Calculated properties

We ran r2SCAN on Ba1 In2 La3 (space group Pm) and found that its mean atoms-in-molecules (AIM) basin volume for Ba is 30.7 Å^3, its mean atoms-in-molecules (AIM) basin volume for La is 29.8 Å^3 and its mean atoms-in-molecules (AIM) basin volume for In is 44.9 Å^3.
We ran r2SCAN+rVV10 shifted to the HSE06 gap on K2 S4 Tl1 U1 (space group P2/m) and found that its RI (long-wavelength limit) is 2.37, its ε_inf is 5.63, its n(589 nm) is 2.59, its optical birefringence (λ → ∞) is 0.386, its optical birefringence at 589 nm is 0.578 and its lowest photon energy with direct absorption coefficient α_dir ≥ 1 μm⁻¹ is 1.86 eV.
We ran r2SCAN+rVV10 on K2AgBr4 (space group P4/mmm) and found that its mean atoms-in-molecules (AIM) basin volume for K is 21.1 Å^3, its mean atoms-in-molecules (AIM) basin volume for Ag is 23.5 Å^3 and its mean atoms-in-molecules (AIM) basin volume for Br is 38.5 Å^3.
When C26H22N6 (space group P-1) is calculated with r2SCAN+rVV10, the bulk modulus K is 14 GPa.